Computed values

Compound, Space group, System, Functional, Result
ordered Mg0.25Cd0.5Hg0.25Te, -, "film, in (11-20) orientation,, film thickness ~9 Å", HSE06, E_vac − E_VBM 5.76 eV
fluorite-type platinum dialuminide, Fm-3m, "substitutional vanadium on the Pt site, 1 out of 8", r²SCAN, "lattice parameter a 5.943 Å; doped-site bond distance d_avg, averaged over the 8 nearest neighbours 2.711 Å; change in cell volume per atom 1.998 %"
SrMg5Zn2, Immm, "neutral Mg vacancy (10-fold site), 24-atom cell", HSE06, D(E) averaged from about 0.4 eV below to about 0.4 eV above E_F 0.430 states/eV per atom
TiTaO4, P21/c, "(010) surface, 9.4 Å film", HSE12s, net magnetic moment μ 0.17 Bohr magnetons per atom
ordered In0.4Al0.6P(100) surface, C2, film 17.8 angstroms in thickness, TASK, calculated smallest direct gap 1.986 eV
MgGaAlSe2TeS, P1, -, r²SCAN, volume per atom 26.5 A^3/atom
Rb2HOCl, P21/m, -, HSE12s, calculated bandgap energy 5.36 eV
Ba2Nb2O7, C2/m, -, r²SCAN, calculated smallest direct gap 4.824 eV